Relaxed structures from a DFT study of Pt(MeCp)Me3 adsorbed on TiN(111), with a full layer of O in the places of the next N, and H on one O in three

They can include metastable forms and reference structures, such as a clean host or a free molecule. Learned potentials proposed many of the starting structures, and made any amorphous part.

A slab (C9H20N36O24PtTi48), relaxed in r2SCAN+rVV10 with the first 48 atoms held:
138
Lattice="10.3475 0 0 -5.1737 8.9612 0 0 0 31" pbc="T T F"
O 1.725 0 5
O 6.898 0 5
O -0.862 1.494 5
O 4.311 1.494 5
O 1.725 2.987 5
O 6.898 2.987 5
O -0.862 4.481 5
O 4.311 4.481 5
O -3.449 5.974 5
O 1.725 5.974 5
O -0.862 7.468 5
O 4.311 7.468 5
Ti 3.449 0 5.95
Ti 8.623 0 5.95
Ti 0.862 1.494 5.95
Ti 6.036 1.494 5.95
Ti -1.725 2.987 5.95
Ti 3.449 2.987 5.95
Ti 0.862 4.481 5.95
Ti 6.036 4.481 5.95
Ti -1.725 5.974 5.95
Ti 3.449 5.974 5.95
Ti -4.311 7.468 5.95
Ti 0.862 7.468 5.95
N 0 0 7.17
N 5.174 0 7.17
N 2.587 1.494 7.17
N 7.761 1.494 7.17
N 0 2.987 7.17
N 5.174 2.987 7.17
N -2.587 4.481 7.17
N 2.587 4.481 7.17
N 0 5.974 7.17
N 5.174 5.974 7.17
N -2.587 7.468 7.17
N 2.587 7.468 7.17
Ti 1.725 0 8.389
Ti 6.898 0 8.389
Ti -0.862 1.494 8.389
Ti 4.311 1.494 8.389
Ti 1.725 2.987 8.389
Ti 6.898 2.987 8.389
Ti -0.862 4.481 8.389
Ti 4.311 4.481 8.389
Ti -3.449 5.974 8.389
Ti 1.725 5.974 8.389
Ti -0.862 7.468 8.389
Ti 4.311 7.468 8.389
N 0.861 1.497 9.617
N 6.035 1.498 9.615
N -1.72 2.988 9.616
N 3.453 2.988 9.616
N 0.86 4.477 9.614
N 6.034 4.478 9.614
N -1.727 5.978 9.616
N 3.447 5.978 9.616
N -4.308 7.469 9.616
N 0.867 7.468 9.615
N -1.727 8.958 9.613
N 3.448 8.958 9.614
Ti 0 0 10.841
Ti 5.174 -0.001 10.836
Ti 2.587 1.493 10.84
Ti 7.761 1.493 10.838
Ti -2.587 4.479 10.838
Ti 2.586 4.479 10.838
Ti -0.001 5.974 10.836
Ti 5.173 5.974 10.839
Ti 0.001 2.989 10.858
Ti 5.175 2.99 10.856
Ti -2.587 7.471 10.856
Ti 2.588 7.47 10.857
N -0.858 1.502 12.071
N 4.314 1.503 12.065
N 1.712 2.987 12.071
N 6.886 2.99 12.068
N -0.856 4.469 12.069
N 4.318 4.471 12.07
N -3.446 5.983 12.068
N 1.729 5.983 12.067
N -0.874 7.468 12.066
N 4.299 7.469 12.072
N -3.444 8.95 12.07
N 1.732 8.951 12.068
Ti 6.071 1.429 13.238
Ti -1.686 5.907 13.246
Ti 0.783 7.472 13.248
Ti 3.489 0.066 13.251
Ti 8.662 0.069 13.263
Ti 0.904 1.425 13.252
Ti 3.371 2.992 13.252
Ti 8.542 2.988 13.251
Ti 0.903 4.553 13.256
Ti 6.077 4.552 13.26
Ti 3.489 5.908 13.254
Ti 5.956 7.469 13.258
O 10.345 -0.001 14.275
O 2.59 1.489 14.277
O 7.756 1.491 14.276
O 2.583 4.479 14.272
O 7.76 4.479 14.271
O 0 5.973 14.27
O 5.172 5.971 14.271
O -0.002 8.96 14.269
O -0.002 2.987 14.385
O 5.174 2.99 14.38
O -2.588 7.465 14.379
O 2.581 7.464 14.38
H -0.004 2.995 15.347
H 5.179 2.98 15.347
H -2.544 7.427 15.344
H 2.533 7.424 15.346
H 3.87 1.269 16.23
H 6.571 1.333 16.259
H -0.961 6.84 16.395
H 1.192 6.642 16.616
C 4.499 1.373 17.104
C 5.917 1.407 17.118
H 2.423 7.764 17.306
C -1.276 7.093 17.409
H -2.265 7.565 17.413
C 1.534 7.159 17.517
H -1.334 6.173 17.992
Pt 0.068 8.443 18.197
H 1.808 6.41 18.261
C 4.042 1.452 18.461
C 6.341 1.511 18.485
H 3.012 1.471 18.785
H 7.361 1.581 18.831
C 5.182 1.552 19.31
H 0.091 6.236 19.692
C 0.021 7.302 19.907
H -0.916 7.496 20.433
H 0.863 7.591 20.54
C 5.162 1.693 20.793
H 5.093 2.748 21.071
H 4.306 1.178 21.228
H 6.07 1.289 21.241
